Simulation summary

Compound, Space group, Case, Method, Remark, Result
TcSbAs23Te23Se24, P1, -, r²SCAN+rVV10, -, theoretical density 5.44 g/cm3; decomposition energy ΔEd (compound minus competing phases) 70 meV per atom; energy of cohesion 2.84 eV atom⁻¹; density of states at the Fermi level 0.00 per eV per atom
Sc5Zr2Ta3Os10, R3m, (11-20) surface, r2SCAN, -, E_surf 2.80 J m⁻²
Cu3Cd2In3Si4S16, P-4, -, r2SCAN, -, incompressibility 45 GPa
Mg2Zn16P6Se9, F222, -, r²SCAN+rVV10, -, G 33 GPa; Young's modulus E 85 GPa
Fe9Si13O29(OH)9N, P1, "scheme: MBD-FI, parts: layers", HSE06+TS (on r²SCAN+U+rVV10's structures), -, HSE06+TS exfoliation energy 10.3 meV Å⁻²
Co2Pd(101) surface, I4/mmm, -, r2SCAN, -, E_surf 2.04 J m⁻²
Zr18O4N17, C2/m, -, PBEsol, -, theoretical density 6.96 g/cm3; decomposition energy ΔEd (compound minus competing phases) 70 meV per atom; density of states at the Fermi level 0.29 per eV per atom
Mn2Rh3Bi(001) surface, P4/nmm, -, r2SCAN, -, E_surf 1.53 J m⁻²
PdPtGe2, P2_1/m, -, r2SCAN, -, magnetization M 0.00 Bohr magnetons per atom
CsDyZnSe3, Cmcm, -, HSE06, 4f levels left out, calculated electronic band gap 3.01 eV
Ca15PdO16, P42/mmc, -, r²SCAN0, -, calculated electronic band gap 4.04 eV
IrPd2TlAl2, P4/nmm, -, r2SCAN, -, enthalpy of formation -0.69 eV atom⁻¹
MoSi6PSe8S8, P1, (100) surface, r²SCAN+rVV10, -, E_surf 0.11 J m⁻²
RuN2, Pnnm, (001) surface, r2SCAN, -, E_vac − EF 3.91 eV
Ba6Mg19In4, F-43m, -, BEEF-vdW, -, calculated electronic band gap 0.00 eV
V4CoNi3Cu4, P-1, -, r2SCAN, -, enthalpy of formation -0.07 eV atom⁻¹
IrIn8Ga24P31, R3m, -, r²SCANh, -, average volume per atom 21.5 Å3/atom
CsNdS2, R-3m, (0001) surface, r²SCAN+rVV10, -, E_surf 0.53 J m⁻²
ramsdellite MnO2, Pnma, "ion: H, by: interstitial, directions: 1", "a search for hops corrected in HSE06 (with a learned potential, which alone relaxed some or all structures)", here with no correction for the supercell's size, hydrogen interstitial migration energy along the most favorable pathway (HSE06) 0.58 eV
Zr5N6, R-3m, -, PBEsol, -, incompressibility 213 GPa
Cu11MnAs4S13, I-4, -, r2SCAN, -, average volume per atom 18.3 Å3/atom
Ga2AlS4, P-3m1, (0001) surface, band alignment in G0W0 (on r²SCAN's bands), -, ionization energy (G0W0) 8.62 eV; one-shot GW electron affinity at the most stable facet 5.57 eV
Ni2Pt, Immm, -, r2SCAN, -, theoretical density 14.04 g/cm3; decomposition energy ΔEd (compound minus competing phases) 15 meV per atom; energy of cohesion 5.08 eV atom⁻¹; density of states at the Fermi level 1.12 per eV per atom
La5Au2Bi3Sb2, P-3m1, -, r²SCAN+rVV10, -, incompressibility 66 GPa